r2SCAN+rVV10 gives rhombohedral RhTlK₂Br₆ (R3̄, rhombohedral) a mean electron mass of 0.60 m_e.

DFT-r2SCAN gives tetragonal MgCs₂F₄ (I4/mmm, tetragonal) a mean electron mass of 0.48 m_e.

r2SCAN+rVV10 predicts that orthorhombic Sn₄SeS₃ (Pmn2₁, orthorhombic) has a mean electron mass of 0.38 m_e.

DFT-r2SCAN gives triclinic AlGa₃Cu₄Se₈ (P1, triclinic) a mean electron mass of 0.12 m_e.

DFT-r2SCAN gives monoclinic Mo₃Zn₂K₂O₁₂ (P2₁/c, monoclinic) a mean electron mass of 8.10 m_e.

r2SCAN+rVV10 predicts that monoclinic UH₂Br₂ (C2/m, monoclinic) has a mean electron mass of 4.80 m_e.

r2SCAN+rVV10 predicts that β-silver iodate has a mean electron mass of 1.10 m_e.

r2SCAN+rVV10 predicts that C11H10AuCl4N (P-1) has a mean electron mass of 0.96 m_e.

DFT-r2SCAN predicts that tetragonal InRa₂O₃Br (P4/nmm, tetragonal) has a mean electron mass of 0.32 m_e.

DFT-r2SCAN predicts that BiSnSbO6 (P-31c) has a mean electron mass of 0.47 m_e.

DFT-r2SCAN predicts that rhombohedral Al₅Y₉S₂₁ (R3, rhombohedral) has a mean electron mass of 1.90 m_e.

r2SCAN+rVV10 gives C16H14N2O2S (P-1) a mean electron mass of 15.00 m_e.

r2SCAN+rVV10 gives Hg3SiS2F6 (P-3m1) a mean electron mass of 0.72 m_e.

DFT-r2SCAN gives orthorhombic PbB₂S₄ (Cccm, orthorhombic) a mean electron mass of 1.00 m_e.

r2SCAN+U predicts that monoclinic MnSrGe₂O₆ (C2/c, monoclinic) has a mean electron mass of 0.40 m_e.

r2SCAN+rVV10 gives triclinic C₁₂H₁₆Cl₂N₂O (P1̄, triclinic) a mean electron mass of 6.70 m_e.

r2SCAN+rVV10 predicts that C8H13I2NO (P21) has a mean electron mass of 5.50 m_e.

r2SCAN+rVV10 gives monoclinic C₁₂H₂₀N₂O₂S (P2₁, monoclinic) a mean electron mass of 3.70 m_e.

DFT-r2SCAN gives monoclinic Er₂TbSmN₄ (P2/m, monoclinic) a mean electron mass of 0.18 m_e.

r2SCAN+rVV10 gives monoclinic CdCu₂GeTeSe₃ (Cm, monoclinic) a mean electron mass of 0.06 m_e.

r2SCAN+U gives Ra2LuMoO6 (Immm) a mean electron mass of 0.92 m_e.

r2SCAN+rVV10 predicts that monoclinic PtP₂S₆ (C2, monoclinic) has a mean electron mass of 1.00 m_e.

r2SCAN+rVV10 predicts that monoclinic TlSbSe₂ (P2₁/m, monoclinic) has a mean electron mass of 0.18 m_e.

DFT-r2SCAN gives cubic In₂Ca₃Ge₃O₁₂ (Ia3̄d, cubic) a mean electron mass of 0.36 m_e.

r2SCAN+rVV10 predicts that gamma-CsPbI3 (Pnma) has a mean electron mass of 0.36 m_e.

DFT-r2SCAN predicts that CdAuO2 (P-1) has a mean electron mass of 0.41 m_e.

DFT-r2SCAN predicts that triclinic GaKAs₂O₇ (P1̄, triclinic) has a mean electron mass of 0.46 m_e.

r2SCAN+rVV10 gives CsCrP2Se4S3 (C2) a mean electron mass of 3.60 m_e.

DFT-r2SCAN gives Tl2HgPdF6 (Fm-3m) a mean electron mass of 0.68 m_e.

r2SCAN+rVV10 predicts that rhombohedral CdMgBr₄ (R3̄m, rhombohedral) has a mean electron mass of 0.37 m_e.

DFT-r2SCAN predicts that orthorhombic Ag₅SbS₄Cl₂ (Amm2, orthorhombic) has a mean electron mass of 0.27 m_e.

DFT-r2SCAN gives tetragonal GaZn₂AgSe₄ (I4̄2m, tetragonal) a mean electron mass of 0.12 m_e.